r2SCAN meta-GGA run on Ge at the coincidence interface of Ru(0001) with Si-terminated 3C-SiC(111), substituting on the most open Ru site, one solute atom per 0.76 nm², matched at 4:3 surface cells, rotated by 30°, SiC strained by 1.4% and 1.4% (remark: not checked against measurements; an idealized interface, with no sites tried inside the SiC) finished: energy of the segregated solute minus that of the solute on a substitutional site in bulk Ru = -0.67 eV
ωB97M-V/C-PCM//B3LYP-D4 run on the aqueous cleavage of the Si-Ge bond of Si(OH)-Ge at a corner of a ten-atom cage cut from silicon and capped with H, as on a (111) face, with Si elsewhere (a cluster model of SiGe) by OH⁻, 3 further explicit waters, etchant at 1 mol/L, direct path with no adduct (remark: this method missed its lab check; the change with temperature is unreliable; ωB97M-V's barriers for Ge and SiGe are far above those from measured etch rates) finished: lg(k/s⁻¹) per bond from Eyring theory at 80 °C and c(etchant) = 1 mol/L = 4.4
r2SCAN meta-GGA run on GaP in F-43m, oxygen on the phosphorus sublattice at the Ga-core 30° Shockley partial dislocation, Burgers vector 1/6⟨112⟩, line along ⟨110⟩, glide plane (111), core structure: glide set, with its core atoms paired along the line, one defect per 15.4 Å of line (remark: this method missed its lab check in Si) finished: Eb to the dislocation (q = 0, Eb > 0 attractive) = 0.72 eV
transition-state theory on HSE06-D3(BJ)//r2SCAN+rVV10 run on Si(100)-(2×1), with one H on each dimer atom, reaction Si-H* + Ta(OEt)5 → Si-Ta(OEt)4* + EtOH (ligand exchange on a hydrogen-ended surface), 1.18 nm² cell (remark: not checked against measurements; crowded by its periodic images) finished: log10 surface reaction rate constant (s⁻¹, from the adsorbed state, 100 °C) = -0.4, log10 surface reaction rate constant (s⁻¹, from the adsorbed state, 200 °C) = 2.5, log10 surface reaction rate constant (s⁻¹, from the adsorbed state, 300 °C) = 4.3, log10 surface reaction rate constant (s⁻¹, from the adsorbed state, 400 °C) = 5.6
ωB97M-V/C-PCM//B3LYP-D4 run on aqueous cleavage of the Si-C bond of Si(OH)F2-CH2SiH3 (a cluster model of SiC or SiCO) by HF with H3O⁺, 3 further explicit waters, etchant at 1 mol/L, its parts already together, associative path (remark: this method missed its lab check; the change with temperature is unreliable) finished: log10 of the Eyring rate constant per bond (s⁻¹) at 80 °C and 1 M preassociated etchant = -10.6
HSE06 hybrid DFT run on H_i near the a-La2O3/a-SiO2 interface, 4.2 Å into the amorphous SiO2 from interface 1, bonded to 1 O at charge +1, bonded to 1 Si at charge -1 (remark: one site in one model) finished: total spin magnetic moment (q = 0) = 1 Bohr magnetons, IAO charge of the H atom, charge state 0 = 0.01 e, largest atomic Hirshfeld spin population, on H, charge state 0 = 0.91 Bohr magnetons
GGA-PBEsol run on Mn substituting for Ti at the (113) twin boundary in C54 TiSi2, 1.4 solute atoms per nm², with a the shortest axis and c the longest (remark: not checked against measurements) finished: segregation energy from the same sort of site in bulk TiSi2 (negative if bound) at the most stable site = -1.02 eV
r2SCAN meta-GGA run on amorphous oxide of In and Zn in the atomic ratio 1:5, In atom (bonded to 5 O; to 6 O without the defect; 2.29 Å from the defect) at an O vacancy (charge 0; the missing O was bonded to 2 In and 2 Zn; nearest metals Zn at 1.7 Å, In at 1.9 Å, In at 2.3 Å, Zn at 2.3 Å and Zn at 2.9 Å) (remark: not checked against measurements; a learned potential made the glass; it may ionize in a larger cell; with the core hole its sign may differ) finished: In 1s BE shift (initial state only) vs. mean In BE of the defect-free film = -0.04 eV, initial-state In 1s core-level binding energy shift relative to the same atom in the defect-free structure = 0.38 eV